DFT results

Task: estimate the r²SCAN+rVV10 result for the band of the antisymmetric Si-Cl stretch of Cl bonded to Si (2 modes per cell) at the reacting site after the step SiCl2(g) + Cl* → SiCl3* (at a surface Si atom) on Cl-covered Si(110) (1.3 nm² cell) (remark: not checked against measurements; this method's intensities are noisy on Si and Ge, and weak ones by twofold or more; the product may have lower forms).
Answer: infrared intensity I⊥ (per cell, field perpendicular to the surface plane) 0.0 km/mol